Computed values

amorphous In-Zn mixed oxide with a molar In-to-Zn ratio of 2:1, O atom (bonded to 2 In and 2 Zn at 1.95 to 2.18 Å), defect-free, quenched sample 7 by LAK on r2SCAN geometries (remark: such values missed their lab check; a learned potential made the glass) => quadrupole coupling C_Q of ¹⁷O 2.92 MHz
non-crystalline In–Ga–Zn oxide with [In]:[Ga]:[Zn] = 1:4:1, O atom (bonded to 1 In and 2 Ga; 3.84 Å from the defect) at an O vacancy (charge +2; the missing O was bonded to 2 Ga and 1 Zn; nearest metals Ga at 1.9 Å, Zn at 2.1 Å, Ga at 2.6 Å, Ga at 3.4 Å and Ga at 3.4 Å) by r2SCAN (remark: such values missed their lab check; a learned potential made the glass; includes a lasting rearrangement of the glass; the sign means little, as η is near 1) => quadrupole coupling C_Q of ¹⁷O -2.46 MHz, field-gradient asymmetry η 0.94
amorphous In-Ga mixed oxide with a molar In-to-Ga ratio of 1:5, O atom (bonded to 3 Ga; 1.46 Å from the defect) at an O vacancy (charge +2; the missing O was bonded to 3 Ga; nearest metals Ga at 1.7 Å, Ga at 2.1 Å, Ga at 2.2 Å, Ga at 2.5 Å and Ga at 3.3 Å) by LAK on r2SCAN geometries (remark: such values missed their lab check; a learned potential made the glass) => quadrupole coupling C_Q of ¹⁷O 5.34 MHz
non-crystalline In–Ga–Zn oxide with [In]:[Ga]:[Zn] = 5:1:3, O atom (bonded to 2 In and 2 Zn; 3.20 Å from the defect) at interstitial H (charge -1; as a hydroxyl; nearest metals Zn at 2.6 Å, Zn at 2.6 Å, In at 2.6 Å, In at 2.6 Å and Ga at 2.7 Å) by r2SCAN (remark: such values missed their lab check; a learned potential made the glass; metals trap two of the electrons, and in HSE06 such forms are almost never as stable as charge +1; includes a lasting rearrangement of the glass) => quadrupole coupling C_Q of ¹⁷O -0.48 MHz, field-gradient asymmetry η 0.43
amorphous In-Ga-Zn oxide (In:Ga:Zn = 2:1:2), O atom (bonded to 2 In and 1 Ga; to 2 In, 1 Ga and 1 Zn without the defect; 3.07 Å from the defect) at interstitial H (charge -1; as H on metal; nearest metals Zn at 1.7 Å, Zn at 1.7 Å, In at 3.2 Å, In at 3.2 Å and Zn at 3.5 Å) by HSE06 on r2SCAN geometries (remark: such values missed their lab check; a learned potential made the glass; usually not the lowest form at this charge) => quadrupole coupling C_Q of ¹⁷O 2.40 MHz
amorphous In-Ga mixed oxide with a molar In-to-Ga ratio of 2:1, O atom (bonded to 3 In and 1 Ga at 1.91 to 2.30 Å), defect-free, quenched sample 6 by LAK on r2SCAN geometries (remark: such values missed their lab check; a learned potential made the glass) => quadrupole coupling C_Q of ¹⁷O -2.16 MHz
amorphous Ga-Zn mixed oxide with a molar Ga-to-Zn ratio of 1:2, O atom (bonded to 4 Zn; 3.79 Å from the defect) at an O vacancy (charge 0; the missing O was bonded to 1 Ga and 2 Zn; nearest metals Zn at 1.3 Å, Ga at 1.6 Å, Zn at 2.2 Å, Zn at 3.4 Å and Ga at 3.4 Å) by LAK on r2SCAN geometries (remark: such values missed their lab check; a learned potential made the glass) => quadrupole coupling C_Q of ¹⁷O 2.30 MHz
non-crystalline In–Ga–Zn oxide with [In]:[Ga]:[Zn] = 5:1:6, O atom (bonded to 4 Zn; 3.11 Å from the defect) at interstitial H (charge -1; as a hydroxyl; nearest metals Zn at 2.3 Å, Zn at 2.4 Å, Zn at 2.5 Å, In at 2.9 Å and Zn at 2.9 Å) by LAK on r2SCAN geometries (remark: such values missed their lab check; a learned potential made the glass; it may ionize in a larger cell; metals trap two of the electrons, and in HSE06 such forms are almost never as stable as charge +1; includes a lasting rearrangement of the glass) => quadrupole coupling C_Q of ¹⁷O -1.38 MHz
non-crystalline In–Ga–Zn oxide with [In]:[Ga]:[Zn] = 2:3:1, O atom (bonded to 1 In, 1 Ga and 1 Zn; 3.01 Å from the defect) at an O vacancy with one H 2.5 Å away (charge -1; as H on metal; the missing O was bonded to 2 In, 1 Ga and 1 Zn; the metals nearest to the vacant site are In at 1.6 Å, Ga at 1.7 Å, Zn at 2.3 Å, In at 2.6 Å and In at 3.5 Å) by LAK on r2SCAN geometries (remark: such values missed their lab check; a learned potential made the glass; metals trap two of the electrons, and in HSE06 such forms are almost never as stable as charge +1) => quadrupole coupling C_Q of ¹⁷O 4.98 MHz
amorphous In-Zn mixed oxide with a molar In-to-Zn ratio of 1:2, O atom (bonded to 2 In and 2 Zn; 2.75 Å from the defect) at interstitial H (charge -1; as H on metal; nearest metals In at 1.9 Å, In at 2.0 Å, Zn at 2.8 Å, In at 2.9 Å and Zn at 3.1 Å) by LAK on r2SCAN geometries (remark: such values missed their lab check; a learned potential made the glass; usually not the lowest form at this charge) => quadrupole coupling C_Q of ¹⁷O -2.74 MHz
amorphous Ga-Zn mixed oxide with a molar Ga-to-Zn ratio of 2:1, O atom (bonded to 2 Ga and 1 Zn at 1.82 to 1.95 Å), defect-free, quenched sample 6 by LAK on r2SCAN geometries (remark: such values missed their lab check; a learned potential made the glass) => quadrupole coupling C_Q of ¹⁷O 4.52 MHz
amorphous Ga-Zn oxide (Ga:Zn = 1:5), O atom (bonded to 4 Zn; 3.04 Å from the defect) at interstitial H (charge -1; as H on metal; nearest metals Zn at 1.6 Å, Zn at 1.7 Å, Zn at 2.4 Å, Zn at 2.4 Å and Zn at 3.0 Å) by HSE06 on r2SCAN geometries (remark: such values missed their lab check; a learned potential made the glass; usually not the lowest form at this charge) => quadrupole coupling C_Q of ¹⁷O -3.22 MHz
amorphous Ga-Zn mixed oxide with a molar Ga-to-Zn ratio of 5:1, O atom (bonded to 3 Ga and 1 Zn; 3.73 Å from the defect) at an O vacancy holding one H (charge +1; as H on metal; the missing O was bonded to 3 Ga; nearest metals Ga at 1.7 Å, Ga at 2.3 Å, Ga at 2.5 Å, Ga at 2.9 Å and Ga at 3.3 Å) by r2SCAN (remark: such values missed their lab check; a learned potential made the glass) => quadrupole coupling C_Q of ¹⁷O 3.21 MHz, field-gradient asymmetry η 0.32
non-crystalline In–Ga–Zn oxide with [In]:[Ga]:[Zn] = 1:1:4, O atom (bonded to 1 In, 1 Ga and 2 Zn; 3.47 Å from the defect) at an O vacancy with one H 4.2 Å away (charge -1; as H on metal; the missing O was bonded to 4 Zn; the metals nearest to the vacant site are Zn at 1.5 Å, Zn at 1.7 Å, In at 2.1 Å, Zn at 2.7 Å and Zn at 3.3 Å) by r2SCAN (remark: such values missed their lab check; a learned potential made the glass; it may ionize in a larger cell; metals trap two of the electrons, and in HSE06 such forms are almost never as stable as charge +1) => quadrupole coupling C_Q of ¹⁷O 2.48 MHz, field-gradient asymmetry η 0.27
a-Ga2O3, O atom (bonded to 3 Ga; 3.17 Å from the defect) at an O vacancy holding one H (charge -1; as H on metal; the missing O was bonded to 3 Ga; nearest metals Ga at 1.5 Å, Ga at 1.8 Å, Ga at 2.2 Å, Ga at 3.3 Å and Ga at 3.4 Å) by r2SCAN (remark: such values missed their lab check; a learned potential made the glass; metals trap two of the electrons) => quadrupole coupling C_Q of ¹⁷O 5.76 MHz, field-gradient asymmetry η 0.15
amorphous In-Ga-Zn oxide (In:Ga:Zn = 2:1:1), O atom (bonded to 1 In and 2 Ga; 3.25 Å from the defect) at an O vacancy with one H 2.1 Å away (charge -1; as H on metal; the missing O was bonded to 2 In and 1 Ga; the metals nearest to the vacant site are Ga at 1.5 Å, In at 1.7 Å, In at 2.3 Å, Ga at 3.8 Å and In at 3.9 Å) by HSE06 on r2SCAN geometries (remark: such values missed their lab check; a learned potential made the glass; metals trap two of the electrons, and in HSE06 such forms are almost never as stable as charge +1) => quadrupole coupling C_Q of ¹⁷O 5.12 MHz